DFT-r2SCAN gives Ba3 Ga1 Ir2 in P21/c an average partial charge on barium by Bader partitioning of 1.12 e, an average partial charge on iridium by Bader partitioning of -1.52 e and an average partial charge on gallium by Bader partitioning of -0.33 e.
DFT-r2SCAN gives Ag2 Ga3 Mg2 in C2/m an imaginary dielectric function ε2 (interband only) at 3 eV of 13 and an imaginary dielectric function ε2 (interband only) at 5 eV of 2.5.